First-principles data

Formula & Space group & System & Method & Remark & E − EFM (FM-initialized reference) [meV per Mn atom] \\
\hline
F₂MnS₆ & C2/m, #12 & spin polarisation off & r²SCAN+rVV10 & - & 3024 \\
Mn₃Pd₇ & C2/m, #12 & spin polarisation off & r²SCAN & doubtful: it includes the strain energy of another functional's geometry & 2501 \\
MnW₅ & Cmmm, #65 & spin polarisation off & TM & doubtful: it includes the strain energy of another functional's geometry & 67.74 \\
Ga₃Mn₂ & P3̄m1, #164 & spin polarisation off & LDA & doubtful: it includes the strain energy of another functional's geometry & 99.26 \\
AlMn₂Pd₃ & P4mm, #99 & alternating spin-up and spin-down (101) planes & MS-PBEl & doubtful: it includes the strain energy of another functional's geometry & -149.9 \\
Al₄MnPd₂ & R3̄m, #166 & alternating spin-up and spin-down (101̄1) planes & r²SCAN & doubtful: it includes the strain energy of another functional's geometry & 6.25 \\
Ba₃Mn₂S₆ & I4/mmm, #139 & spin polarisation off & PBEsol & doubtful & 1036 \\
Ba2MnB2O6 & C2/m & spins alternating (010) planes & LDA+U & doubtful: it includes the strain energy of another functional's geometry & -4.44 \\
Br₃Mn & R3̄, #148 & alternating spin-up and spin-down (0001) planes & vdW-DF-cx & doubtful: it includes the strain energy of another functional's geometry & 29.72 \\
GeMn & P6/mmm, #191 & alternating spin-up and spin-down (0001) planes & LDA+SOC & doubtful: it includes the strain energy of another functional's geometry & 14.47 \\
Sc3Hf3MnTeSe & P-6 & spins alternating (10-10) planes & BEEF-vdW & doubtful: it includes the strain energy of another functional's geometry & -38.79 \\
GaMnSn & I4/mmm, #139 & alternating spin-up and spin-down (110) planes & optB86b-vdW & doubtful: it includes the strain energy of another functional's geometry & 48.06 \\
BaMn2PSb & I4mm & no spin & r²SCAN & doubtful: it includes the strain energy of another functional's geometry & 629.3 \\
Cl₆Mg₂Mn & C2/m, #12 & alternating spin-up and spin-down (010) planes & LDA & doubtful: it includes the strain energy of another functional's geometry & -3.15 \\
Ca2MnSe3 & Cmcm & no spin & r²SCAN & - & 2903 \\
eta-Mn₃N₂ & - & spin polarisation off & AM05 & doubtful: it includes the strain energy of another functional's geometry & -35.79 \\
Ca3Mn2N4 & C2/m & spins alternating (010) planes & r²SCAN & doubtful: it includes the strain energy of another functional's geometry & -234.7 \\